Computed values

Formula, Symmetry, Case, Theory, Longitudinal stress in uniaxial tension (+) or compression (−) [GPa]
TiTeSe₂, Pm, "+3.6% strain along [100], no Poisson relaxation", rev-vdW-DF2, 3.250
Ba₂IrNiZn₆, R3̄m, +1% uniaxial strain parallel to [11̄00], PET-OMat-S (machine-learned potential), 0.451